1. vertical InSe/SnSe heterostructure of monolayers: HSE06 with r2SCAN's spin-orbit shift calculated lower sheet's gap 1.51 eV, calculated upper sheet's gap 2.39 eV
2. vertical GaGeTe/In2Se3-oct heterostructure of monolayers: HSE06 with r2SCAN's spin-orbit shift (remark: unreliable, as it has next to no gap) calculated lower sheet's gap 1.50 eV, calculated upper sheet's gap 1.58 eV
3. vertical HfS3/PbI2 heterostructure of monolayers: HSE06 with r2SCAN's spin-orbit shift calculated lower sheet's gap 2.54 eV, calculated upper sheet's gap 1.94 eV
4. vertical MoSe2/PtSeS heterostructure of monolayers: HSE06 with r2SCAN's spin-orbit shift calculated lower sheet's gap 2.11 eV, calculated upper sheet's gap 1.79 eV